{"formula": "monoclinic HfO2", "sg": "P21/c, #14", "case": "nearest-neighbor V_O–La_Hf pair, charge +2, spin 1/2, on the O site with 3 Hf at a mean 2.08 Å, about C1 symmetry, nucleus: O with 2 Hf at 1.98 to 2.17 Å and 1 La at 2.40 Å, 2.39 Å from the atom with the most spin", "xc": "r2SCAN on HSE06 geometries", "¹⁷O quadrupolar coupling constant CQ [MHz]": -4.20, "net spin within the atom's Voronoi cell [electrons]": 0.254}
{"formula": "low quartz (SiO2)", "case": "nearest-neighbor H_i–As_Si pair, charge +1, spin 1/2, about C1 symmetry, nucleus: O with 1 Si at 1.66 Å and 1 As at 1.73 Å, 1.73 Å from the atom with the most spin", "xc": "r2SCAN on HSE06 geometries", "remark": "this charge is never the stable one", "¹⁷O quadrupolar coupling constant CQ [MHz]": -7.12, "net spin within the atom's Voronoi cell [electrons]": 0.208}